Relaxed structures from a DFT study of the reaction Cl* + H* → HCl(g) (recombinative desorption) at two bonded surface atoms (Ga-Cl and P-H) on otherwise clean GaP(110)

They can include metastable forms, forms that only their symmetry keeps from distorting, and reference structures, such as a clean host or a free molecule. Many lattices were held, and may come from another functional. Learned potentials proposed many of the starting structures, and made any amorphous part.

A slab (1 Cl, 30 Ga, 13 H and 30 P atoms), relaxed in r2SCAN+rVV10 with the first 24 atoms held:
74
Lattice="11.5332 0 0 0 10.8736 0 0 0 25" pbc="T T F"
H 1.922 3.625 6
H 5.767 3.625 6
H 9.611 3.625 6
H 1.922 9.062 6
H 5.767 9.062 6
H 9.611 9.062 6
H 0 0.534 6.114
H 3.844 0.534 6.114
H 7.689 0.534 6.114
H 0 5.97 6.114
H 3.844 5.97 6.114
H 7.689 5.97 6.114
P 0 1.359 7.282
P 3.844 1.359 7.282
P 7.689 1.359 7.282
Ga 1.922 2.718 7.282
Ga 5.767 2.718 7.282
Ga 9.611 2.718 7.282
P 0 6.796 7.282
P 3.844 6.796 7.282
P 7.689 6.796 7.282
Ga 1.922 8.155 7.282
Ga 5.767 8.155 7.282
Ga 9.611 8.155 7.282
P 1.923 4.018 9.213
P 5.767 4.008 9.225
P 9.609 4.012 9.219
Ga 3.85 5.373 9.182
Ga 7.686 5.372 9.179
Ga 11.529 5.371 9.175
P 1.922 9.447 9.219
P 5.768 9.446 9.221
P 9.609 9.452 9.214
Ga -0.001 10.808 9.178
Ga 3.846 10.804 9.166
Ga 7.687 10.812 9.179
P 3.85 1.292 11.094
P 7.687 1.281 11.12
P 11.53 1.283 11.122
Ga 1.917 2.646 11.103
Ga 5.78 2.661 11.145
Ga 9.605 2.651 11.121
P 3.846 6.703 11.137
P 7.694 6.708 11.127
P 11.522 6.714 11.115
Ga 1.92 8.067 11.111
Ga 5.771 8.072 11.117
Ga 9.606 8.088 11.111
P 1.915 4.054 13.015
P 1.909 9.454 13.034
P 5.786 9.451 13.046
P 9.6 9.476 13.028
Ga 3.851 10.76 12.988
P 5.775 3.993 13.076
P 9.6 4.009 13.061
Ga 3.879 5.385 13.142
Ga 7.674 5.384 13.119
Ga 11.507 5.396 13.099
Ga 11.527 10.822 13.096
Ga 7.684 10.862 13.118
Ga 1.759 2.355 14.546
Ga 9.599 7.729 14.548
Ga 9.577 2.26 14.597
Ga 1.916 7.702 14.555
Ga 5.768 7.697 14.575
P 3.854 1.365 14.841
Ga 5.931 2.607 14.982
P 11.519 6.582 15.15
P 7.695 1.095 15.185
P 11.505 1.11 15.188
P 3.832 6.586 15.185
P 7.699 6.581 15.17
H 3.711 0.502 15.952
Cl 5.717 3.771 16.815

A slab (1 Cl, 30 Ga, 13 H and 30 P atoms), relaxed in r2SCAN+rVV10 with the first 24 atoms held:
74
Lattice="11.5332 0 0 0 10.8736 0 0 0 25" pbc="T T F"
H 1.922 3.625 6
H 5.767 3.625 6
H 9.611 3.625 6
H 1.922 9.062 6
H 5.767 9.062 6
H 9.611 9.062 6
H 0 0.534 6.114
H 3.844 0.534 6.114
H 7.689 0.534 6.114
H 0 5.97 6.114
H 3.844 5.97 6.114
H 7.689 5.97 6.114
P 0 1.359 7.282
P 3.844 1.359 7.282
P 7.689 1.359 7.282
Ga 1.922 2.718 7.282
Ga 5.767 2.718 7.282
Ga 9.611 2.718 7.282
P 0 6.796 7.282
P 3.844 6.796 7.282
P 7.689 6.796 7.282
Ga 1.922 8.155 7.282
Ga 5.767 8.155 7.282
Ga 9.611 8.155 7.282
P 1.923 4.012 9.217
P 5.766 4.011 9.219
P 9.611 4.013 9.217
Ga 0 5.371 9.178
Ga 3.845 5.372 9.178
Ga 7.688 5.372 9.178
P 1.922 9.45 9.217
P 9.611 9.449 9.217
P 5.767 9.45 9.216
Ga 0 10.81 9.18
Ga 3.844 10.81 9.181
Ga 7.689 10.81 9.179
P 3.844 1.276 11.128
P 7.688 1.277 11.123
P 11.532 1.277 11.125
Ga 1.922 2.645 11.114
Ga 5.766 2.647 11.12
Ga 9.61 2.645 11.115
P 0 6.71 11.124
P 3.844 6.713 11.124
P 7.689 6.714 11.123
Ga 1.921 8.08 11.112
Ga 5.766 8.082 11.112
Ga 9.612 8.08 11.112
P 1.923 4.023 13.043
P 5.767 4.024 13.041
P 9.608 4.02 13.045
P 1.921 9.46 13.036
P 5.767 9.466 13.035
P 9.609 9.456 13.038
Ga 3.847 5.386 13.111
Ga 7.685 5.386 13.107
Ga 11.531 5.38 13.109
Ga 3.843 10.821 13.114
Ga 7.691 10.826 13.109
Ga 11.532 10.817 13.107
Ga 1.922 2.275 14.566
Ga 5.778 2.343 14.645
Ga 9.611 2.268 14.567
Ga 1.91 7.717 14.559
Ga 5.758 7.723 14.557
Ga 9.608 7.712 14.563
P 0.003 1.133 15.162
P 3.848 1.144 15.154
P 7.693 1.129 15.155
P 3.836 6.589 15.16
P 7.679 6.583 15.161
P 11.528 6.571 15.164
Cl 5.776 3.805 16.995
H 5.356 2.735 17.573
